Computed values

vdW-DF3-opt2 run on intermetallic Ag7Au in C2/m finished: density of electronic states g(E) within roughly 0.2 eV on either side of the Fermi level = 0.247 states/eV per atom
OFR2 run on Ta2GaSe2 (tantalum gallium selenide) in R-3m, +1.5% equibiaxial strain in (0001), other strain components zero finished: density of electronic states g(E) within roughly 0.2 eV on either side of the Fermi level = 0.464 states/eV per atom
r²SCAN run on intermetallic Ni3InSn3 in Cm finished: density of electronic states g(E) within roughly 0.2 eV on either side of the Fermi level = 0.453 states/eV per atom
PBEsol+SOC run on TiZr2Cu in P4mm finished: density of electronic states g(E) within roughly 0.2 eV on either side of the Fermi level = 0.829 states/eV per atom, Fermi velocity averaged over the Fermi surface = 2.234 10⁵ m/s
r²SCAN run on Ca6Tl2O (calcium thallium oxide) in Fm-3m finished: density of electronic states g(E) within roughly 0.2 eV on either side of the Fermi level = 1.002 states/eV per atom, elastic stiffness c11 = 27.18 GPa, elastic stiffness c12 = 41.67 GPa, elastic stiffness c44 = 34.55 GPa
vdW-DF2 run on Ag7Ge (silver germanide) in Fm-3m, (001) in-plane biaxial strain of -0.5% finished: density of electronic states g(E) within roughly 0.2 eV on either side of the Fermi level = 0.279 states/eV per atom
AM05 run on Cd4HgO5 in C2/m, +2.4% biaxial strain in the (001) plane (remark: doubtful: the average over energy may be far from the value at the Fermi level itself, and can even change the other way) finished: density of electronic states g(E) within roughly 0.2 eV on either side of the Fermi level = 0.223 states/eV per atom
LDA (VWN) run on intermetallic PdCu4Ni2 in P-1 finished: density of electronic states g(E) within roughly 0.2 eV on either side of the Fermi level = 0.746 states/eV per atom
PBEsol+SOC run on MgLaPd4In2 in R-3m finished: density of electronic states g(E) within roughly 0.2 eV on either side of the Fermi level = 0.475 states/eV per atom
r²SCAN+rVV10 run on FeRh2In in P4/mmm finished: density of electronic states g(E) within roughly 0.2 eV on either side of the Fermi level = 0.564 states/eV per atom, Fermi velocity averaged over the Fermi surface = 3.444 10⁵ m/s, degree of spin polarisation around EF = -42.47 %, largest atomic spin magnetic moment = 3.415 μ_B
AM05 run on intermetallic Fe3Pt in P4/mmm finished: density of electronic states g(E) within roughly 0.2 eV on either side of the Fermi level = 0.942 states/eV per atom, Fermi velocity averaged over the Fermi surface = 2.615 10⁵ m/s, degree of spin polarisation around EF = -61.24 %, largest atomic spin magnetic moment = 2.781 μ_B, relative energy E_rel (reference: P2/m structure) = -23.81 meV atom⁻¹; vs lab value: Fe3Pt (Cu3Au type, Pm-3m): ordered moment 2.7 μB (for Fe, 4.2 K, atomically ordered)
mBEEF run on Sr2Ca3Pt2 in C2/m finished: density of electronic states g(E) within roughly 0.2 eV on either side of the Fermi level = 0.423 states/eV per atom
r²SCAN+rVV10 run on intermetallic NbMnPtAl in F-43m finished: density of electronic states g(E) within roughly 0.2 eV on either side of the Fermi level = 1.010 states/eV per atom, Fermi velocity averaged over the Fermi surface = 3.090 10⁵ m/s, degree of spin polarisation around EF = -38.49 %, largest atomic spin magnetic moment = 3.282 μ_B
PBEsol run on Y3RuSn3Ge2 (yttrium ruthenium tin germanide) in P-62m, under uniaxial strain of +1.5% in the [1-100] direction, other dimensions fixed finished: density of electronic states g(E) within roughly 0.2 eV on either side of the Fermi level = 0.542 states/eV per atom, E_strain = 1.001 meV atom⁻¹, σ (uniaxial, tension positive) = 1.082 GPa
r²SCAN run on CoNi2Al3 in P-3m1 finished: density of electronic states g(E) within roughly 0.2 eV on either side of the Fermi level = 0.644 states/eV per atom, polycrystalline shear modulus in the Voigt-Reuss-Hill approximation = 68.27 GPa, polycrystalline Young's modulus (Hill) = 182.1 GPa, elastic stiffness c11 = 333.9 GPa, elastic stiffness c12 = 127.6 GPa, elastic stiffness c13 = 87.02 GPa
r²SCAN+D3(BJ) run on W2VSe4Te2 in P3m1, (0001) in-plane biaxial strain of -2% finished: density of electronic states g(E) within roughly 0.2 eV on either side of the Fermi level = 0.143 states/eV per atom, degree of spin polarisation around EF = -90.15 %, largest atomic spin magnetic moment = 1.074 μ_B